First-principles data

We ran r2SCAN on the point defect v(Ca)^{0} (20-fold site) in Ca3PtZn8 (R-3m, rhombohedral) (supercell of 48 atoms) and found that its mean radial displacement of the defect's first coordination shell (positive outward) is -0.068 Å and its displacement d_max of the most displaced host atom is 0.320 Å.
When HfFe6Ge4Si2 (P6/mmm, hexagonal) is calculated with PBEsol (remark: doubtful), the a is 4.906 Å and the length of lattice vector c is 7.842 Å.